r2SCAN+rVV10 gives rhombohedral KRbCs3I5 (R3m) a heat of formation of -1.73 eV/atom.

r2SCAN+rVV10 gives rhombohedral Tl2Ge2Te3 (R-3m) a heat of formation of -0.13 eV/atom.

BEEF-vdW gives hexagonal PbCdYb (P-6m2) a heat of formation of -0.25 eV/atom.

r2SCAN+rVV10 gives orthorhombic TlF (Imm2) a heat of formation of -1.86 eV/atom. In the lab, TlF (rhomb, Pbcm) shows a formation enthalpy of -325.5 kJ/mol (298 K).